{"compound": "outdiffusion of boron at the NiSi2(111) surface with Si termination", "system": "2.0 B atoms/nm², from its most stable site 2.58 to 5.16 Å deep to that up to 2.58 Å deep", "method": "rev-vdW-DF2", "remark": "not checked against measurements; the saddle leads to a state with a displaced host atom; not the effective barrier, as the route passes a lower minimum that would trap the atom", "transition-state energy relative to the initial state, excluding zero-point energy [eV]": 0.19}